compound & system & method & remark & result \\
\hline
Si4O5N2 on Si(001) & O atom (bonded to 2 Si at 1.62 to 1.65 Å with an angle of 168°; 4.4 Å from the defect's centre; 0.5 Å into the amorphous Si4O5N2 from the interface) at an O vacancy with added H (charge 0; spin moment 1 μB; 0.3 Å into the amorphous Si4O5N2 from the interface) in a stack & PBEsol ΔSCF on HSE06 geometries & atoms' shifts narrowly missed their lab check; one small model of the interface & initial-state part of the O 1s shift (relative to the mean line inside the amorphous Si4O5N2 without the defect) 0.06 eV; final-state (screening) part of the O 1s shift (relative to the mean line inside the amorphous Si4O5N2 without the defect) -0.86 eV \\
bare bixbyite In2O3(111) & surface O atom (bonded to N of the adsorbate; 1.7 Å above the adsorbate-free surface's top heavy atom) beside reacted NF3 (split into NO (with O from the slab, on O) and 3 × F (on In)), coverage 0.56 per nm² & r²SCAN ΔSCF on r²SCAN+rVV10 geometries & its lab check passed, but had no case like this; other products may be lower & initial-state part of the O 1s shift (relative to the substrate's own line) 2.96 eV \\